Simulation summary

According to r²SCAN+rVV10, TiBr2 (titanium dibromide) (space group P-3m1) has a ΔHf of -1.36 eV/atom. In the lab, TiBr2 (P-3m1) shows a formation enthalpy of -402 kJ/mol (298 K).